Calculated properties

Al3Li [Pm-3m], antisite disorder, long-range order parameter S = 0.74, with 1 fully ordered and 0 fully disordered / GGA-PBEsol / d_min(Li–Li) 2.77 angstrom / minimum Li–Al nearest-neighbor distance 2.78 angstrom / d_min(Al–Al) 2.75 angstrom